Compound, Case, Theory, Interatomic distance from O to each of its 2 nearest Al among the neighbours of O and of its original site [Å], Spring constant for stretching between oxygen and each of the 2 closest aluminum atoms adjacent to it or to its initial position [eV/Å²], d(O–Al) for the 3rd–4th closest Al atoms among the neighbours of O and of its original site [Å], Longitudinal spring constant between oxygen and its 3rd through 4th nearest aluminum atoms among the neighbors of its relaxed and initial positions [eV/Å²]
zinc-blende aluminum antimonide, "O_Sb, charge +1, O relaxed off the site", r²SCAN, 1.74, 16.9, 3.83, -0.5